PBE+D3(BJ) run on Cd2MgZnSn4O12 in R3 (remark: doubtful) finished: hole effective mass m_h* harmonically averaged over directions = 2.890 mₑ
optB86b-vdW run on trigonal PbGe11 in #156, lead-site antimony (Sb_{Pb}), on 1 of 4 sublattice sites finished: density of electronic states g(E) within roughly 0.4 eV on either side of the Fermi level = 0.149 states/eV per atom
HSE06@PBE run on trigonal ordered Ga0.5Al0.5B2N3 in #156 finished: computed largest eigenvalue gap in the neighborhood of the Fermi level = 4.507 eV, computed energy gap between occupied and unoccupied states = 4.507 eV
DFT-PBEsol run on orthorhombic In2AlAs3 in #44 finished: mean atomic volume = 26.2 Å³ per atom
rev-vdW-DF2 run on trigonal PtSSe in #156 (remark: doubtful) finished: unit-cell parameter c = 19.73 Å
RPBE run on Ta2WSi6, (001) film, about 13 Å thick ({0001} on the underlying hexagonal axes), with V for the outermost Ta finished: density of electronic states g(E) within roughly 0.2 eV on either side of the Fermi level = 0.561 states/eV per atom, spin polarisation in the vicinity of the Fermi level = -18.61 %, maximum local spin moment = 0.860 μ_B
PBE+D3(BJ) run on trigonal selenium in #152, neutral single vacancy (Va_{Se}), 27-atom supercell, elemental reference states (remark: doubtful: it relaxed to a cell whose proportions differ from the given one's by over 8%) finished: formation enthalpy = 1.41 eV
HSE06@PBE run on aluminum arsenide, (1 1 0) slab, 6.1-Å-thick slab finished: computed bandgap = 0.95 eV [lab value: bulk AlAs (F-43m): band gap 2.16 eV (approximate)]
DFT-PBE run on hexagonal titanium(II) sulfide in #194, (10-10) slab, 5.6-Å-thick slab (remark: doubtful: it includes the strain energy of another functional's geometry) finished: surface formation energy = 1.00 J/m²
PW91 run on cubic ordered Ca0.25Sr0.75 in #221, (1 1 1) slab, 10.2-Å-thick slab (remark: doubtful) finished: density of electronic states g(E) within roughly 0.2 eV on either side of the Fermi level = 0.951 states/eV per atom
PBE+D3(BJ) run on monoclinic ordered W0.5Mo0.5S0.5Se1.5 in #8 (remark: doubtful) finished: CBM effective mass = 0.53 mₑ
DFT (r2SCAN) run on rhombohedral Si2CGe in #160 finished: unit cell dimension a = 3.454 Å, unit-cell parameter c = 17.65 Å
DFT-PBE run on rhombohedral ordered Ga0.5Al0.5N in #160, nitrogen-site phosphorus (P_{N}) (next to 1 Al and 3 Ga), on 1 of 14 sublattice sites finished: substitution energy = 2.54 eV
DFT-PBEsol run on cubic Pt3Al in #221 finished: unit cell dimension a = 3.870 Å, volumetric mass density = 17.55 g/cc, mean nearest-neighbour distance = 2.736 Å, closest atom–atom distance = 2.736 Å [lab value: a = 3.876 Å (Cu3Au type); Pt3Al (phase not stated): density 17.453 g/cm³ (X-ray)]
DFT-PBEsol run on titanium mononitride, (1 1 0) slab, 6.0-Å-thick slab finished: density of electronic states g(E) within roughly 0.2 eV on either side of the Fermi level = 0.488 states/eV per atom
DFT (r2SCAN) run on HfZr2TiO8 in Cmmm, (010) surface, 6.8 Å film finished: mean nearest-neighbour distance = 1.951 Å, slab thickness d between the centres of the outermost atoms = 6.197 Å, closest atom–atom distance = 1.795 Å
DFT (LDA) run on B27-titanium monoboride, (0 0 1) slab, 9.1-Å-thick slab finished: WF = 3.90 eV
PBE+D3(BJ) run on triclinic SnSiGeO6 in #1, neutral vacant oxygen site (Va_{O}) (site 6 of 6), 27-atom supercell, elemental reference states (remark: doubtful: it includes the strain energy of another functional's geometry) finished: formation enthalpy = 3.56 eV
DFT (r2SCAN) run on CaFCl in P63/mmc, (11-20) surface, 9.8 Å film finished: surface formation energy = 0.66 J/m²
DFT-PBEsol run on tetragonal ordered PbS0.5Se0.5 in #129, (1 0 0) slab, 6.4-Å-thick slab finished: ionization energy = 4.52 eV
DFT-PBEsol run on Ga3Al2P3As2 in Cm, Zn substituting for Ga (next to 4 As), 1 in 9 finished: unit cell dimension a = 6.755 Å, lattice constant b = 3.900 Å, unit-cell parameter c = 16.21 Å, average distance from the dopant site to its 4 nearest neighbors = 2.407 Å, relative change in volume per atom = -0.324 %
MACE-MPA-0 (machine-learned potential) run on Rb3TaO8 in I-42m finished: E_form = -1.61 eV/atom
DFT-PBEsol run on Mg2SiO4 in P-3m1, Na substituting for Mg (site 1 of 2), 25% Na finished: unit cell dimension a = 5.991 Å, unit-cell parameter c = 4.936 Å, average distance from the dopant site to its 6 nearest neighbors = 2.279 Å, relative change in volume per atom = 4.467 %
WC run on In2GaAs2Sb in P3m1, (11-20) surface, 6.5 Å film finished: ionization energy = 4.84 eV